First-principles data

Cu6InO8Cl [Fm-3m], neutral O vacancy, 32-atom cell, from the pure elements by HSE (remark: doubtful: it includes the strain energy of another functional's geometry) -> defect formation energy 1.4 eV
SnRhSr [#129], neutral rhodium vacancy defect, 24-atom cell, from the pure elements by MACE-MPA-0 (machine-learned potential) -> defect formation energy 0.8 eV
Hf2GeSb [P63/mmc], neutral Ge-on-Hf antisite, 32-atom cell, from the pure elements by r²SCAN (remark: doubtful) -> defect formation energy 3.4 eV
Mo2Ir3Rh3 [P-6m2], neutral N interstitial, 24-atom cell, from the pure elements by BEEF-vdW (remark: doubtful: it includes the strain energy of another functional's geometry) -> defect formation energy 2.9 eV
TiHf5N6 [#155], neutral hafnium vacancy defect (site 2 of 2), 48-atom cell, from the pure elements by GGA-PBEsol -> defect formation energy 4.5 eV
AgSr2GeSi2 [#69], neutral germanium on the silicon site, 24-atom cell, from the pure elements by GGA-PBEsol -> defect formation energy -0.1 eV
WMn3O6 [#146], neutral manganese vacancy defect (site 1 of 3), 40-atom cell, from the pure elements by HSE -> defect formation energy 3.8 eV
Al3Ga3As5Sb [#6], neutral aluminum vacancy defect (site 2 of 3), 24-atom cell, from the pure elements by MACE-MPA-0 (machine-learned potential) -> defect formation energy 1.9 eV
Cu4Pt3 [#146], neutral copper vacancy defect (site 1 of 2), 28-atom cell, Pt-rich by mBEEF (remark: doubtful: it includes the strain energy of another functional's geometry) -> defect formation energy 1.1 eV
Pd14MnTi [#123], neutral hydrogen at an interstitial site, 32-atom cell, from the pure elements by r²SCAN -> defect formation energy 0.0 eV
NiHf5Sb3 [#193], neutral nickel vacancy defect, 36-atom cell, from the pure elements by HSE (remark: doubtful: it includes the strain energy of another functional's geometry) -> defect formation energy 1.1 eV
CuPdPtFe [#119], neutral palladium on the platinum site, 32-atom cell, from the pure elements by r²SCAN -> defect formation energy 0.3 eV
CaSrSi [#216], neutral silicon vacancy defect, 24-atom cell, from the pure elements by MACE-MPA-0+D3(BJ) (machine-learned potential) -> defect formation energy 2.1 eV
ordered IrGa0.2Al0.8 [#123], neutral gallium on the iridium site (site 1 of 3), 40-atom cell, from the pure elements by GGA-PBEsol -> defect formation energy 2.6 eV
AlY3O [#221], neutral aluminum on the yttrium site, 40-atom cell, from the pure elements by SCAN (remark: doubtful: it includes the strain energy of another functional's geometry) -> defect formation energy 1.7 eV
Al6CuNi2Pt3 [#65], neutral aluminum vacancy defect (next to 6 Al, 4 Ni and 4 Pt), 24-atom cell, from the pure elements by optB86b-vdW (remark: doubtful: it includes the strain energy of another functional's geometry) -> defect formation energy 1.8 eV
AlIn2BSb4 [#1], neutral indium vacancy defect (site 1 of 2), 32-atom cell, from the pure elements by GGA-PBEsol -> defect formation energy 0.9 eV
MoTa7 [#47], neutral tantalum on the molybdenum site, 32-atom cell, Mo-rich by r²SCAN -> defect formation energy 0.5 eV
ordered Cd0.75Zn0.25Se0.5Te0.5 [#38], neutral zinc vacancy defect, 32-atom cell, from the pure elements by DFT-LDA (remark: doubtful: it includes the strain energy of another functional's geometry) -> defect formation energy 2.5 eV
ordered Sn0.5Si0.5O2 [#65], neutral hydrogen at an interstitial site, 24-atom cell, from the pure elements by GGA-PBEsol -> defect formation energy 1.6 eV
RbHg2InTe4 [I222], neutral Hg-on-In antisite, 32-atom cell, from the pure elements by DFT-LDA (remark: doubtful: it includes the strain energy of another functional's geometry) -> defect formation energy 1.4 eV
Pd3Co3Fe2 [#115], neutral palladium vacancy defect (next to 4 Co, 4 Fe and 4 Pd), 32-atom cell, from the pure elements by MACE-MPA-0 (machine-learned potential) -> defect formation energy 1.7 eV
FeCo3Si4 [R3], neutral Fe vacancy, 32-atom cell, from the pure elements by r²SCAN -> defect formation energy 0.6 eV
Al4Hf2ZrC6 [R-3m], neutral Zr vacancy, 52-atom cell, from the pure elements by r²SCAN -> defect formation energy 9.8 eV